{"compound": "Langmuir–Hinshelwood step WO2Cl2* + AlH2* → AlH2Cl* + WO2Cl* on W(110)", "method": "rev-vdW-DF2", "remark": "an earlier saddle may be higher", "dTS(W-Cl), breaking bond [Å]": 3.82, "Cl-Al bond length in the transition state (forming bond) [Å]": 2.48, "magnitude of the imaginary frequency at the transition state in the rigid-slab approximation [1/cm]": 72, "q_ads(TS), net Bader charge [e]": -1.38, "ZPVE correction to the forward barrier height [eV]": 0.01}